According to MACE-MPA-0 (machine-learned potential), the (11-20) surface of Hf4BiAsP2 (P-6m2) (7.5 Å film) has a specific surface energy of 1.43 J/m2. According to HISS, the (100) facet of Sc4CNO2 (I4/mmm, no. 139) (6.7 Å thin film) (remark: doubtful: it includes the strain energy of another functional's geometry) has a specific surface energy of 1.27 J/m2. At the r²SCAN level, the (001) facet of IrBiO4 (P2_1/c, no. 14) (11.0 Å thin film) shows a specific surface energy of 0.82 J/m2. At the GGA-PBEsol level, the (100) facet of ordered AgTe0.5S0.5 (Cmc2_1, no. 36) (11.1 Å thin film) shows a specific surface energy of 0.36 J/m2. At the r2SCAN+rVV10 level, the (001) surface of V (Im-3m) (5.9 Å film) (remark: doubtful: it includes the strain energy of another functional's geometry) shows a specific surface energy of 2.88 J/m2. In experiments on V (bcc, Im-3m), the mean surface energy is 2.5 J/m². According to HSE, the (10-11) facet of geikielite (magnesium titanate) (R-3, no. 148) (8.3 Å thin film) has a specific surface energy of 1.41 J/m2. At the r²SCAN level, the (001) facet of scheelite-type RbO4I (12.9 Å thin film) shows a specific surface energy of 0.18 J/m2. According to r2SCAN+D3(BJ)+SOC, the (110) facet of V2MoAu (P4/mmm, no. 123) (6.6 Å thin film) has a specific surface energy of 2.69 J/m2. At the DFT-LDA level, the (010) facet of Sr2HfTe4 (Pbam, no. 55) (6.6 Å thin film) (remark: doubtful: it includes the strain energy of another functional's geometry) shows a specific surface energy of 0.62 J/m2. According to HSE03+SOC, the (010) facet of ordered WGe0.5Si1.5 (P2_1/m, no. 11) (9.1 Å thin film) (remark: doubtful: it includes the strain energy of another functional's geometry) has a specific surface energy of 2.33 J/m2. At the r2SCAN+D3(BJ)-ATM level, the (11-20) surface of AlGeO3 (P-31m) (4.8 Å film) shows a specific surface energy of 1.75 J/m2. At the r²SCAN level, the (11-20) facet of KLi2LuSb2 (P-3m1, no. 164) (6.9 Å thin film) shows a specific surface energy of 0.53 J/m2. At the GGA-PBEsol level, the (110) surface of ScHf4Rh5 (P4/mmm) (9.2 Å film) shows a specific surface energy of 1.67 J/m2. At the r2SCAN+rVV10 level, the (001) surface of MgV5Ru6 (Immm) (18.9 Å film) (remark: doubtful: it includes the strain energy of another functional's geometry) shows a specific surface energy of 3.16 J/m2. According to r2SCAN+SOC, the (110) surface of Na2Tl3Br5 (C2/m) (8.4 Å film) (remark: doubtful: it includes the strain energy of another functional's geometry) has a specific surface energy of 0.23 J/m2. At the PBEsol+U level, the (10-10) facet of Sn2NiF6 (P-3, no. 147) (15.2 Å thin film) (remark: doubtful: it includes the strain energy of another functional's geometry) shows a specific surface energy of 0.40 J/m2. At the r²SCAN level, the (110) facet of HfTiPdCu (P4mm, no. 99) (9.1 Å thin film) shows a specific surface energy of 1.81 J/m2. At the HSE level, the (11-20) facet of LuTlS2 (R-3m, no. 166) (5.8 Å thin film) shows a specific surface energy of 0.78 J/m2. According to r²SCAN, the (11-20) facet of RhPt3 (R-3m, no. 166) (6.9 Å thin film) has a specific surface energy of 2.15 J/m2. According to SevenNet-l3i5 (machine-learned potential), the (100) facet of MgRh2Ni (I-4m2, no. 119) (7.5 Å thin film) has a specific surface energy of 1.48 J/m2. According to GGA-PBEsol, the (11-20) facet of Ti2FeCoSb2 (R3m, no. 160) (6.2 Å thin film) has a specific surface energy of 1.86 J/m2. According to HSE, the (110) surface of chalcopyrite GaAlAs2 (I-42d) (6.0 Å film) has a specific surface energy of 0.80 J/m2. At the r²SCAN level, the (001) facet of Ti2MoC3 (Pnma, no. 62) (9.1 Å thin film) shows a specific surface energy of 3.35 J/m2. At the r²SCAN level, the (10-10) facet of Pd6Ge2Sb (P-62m, no. 189) (12.3 Å thin film) shows a specific surface energy of 1.33 J/m2.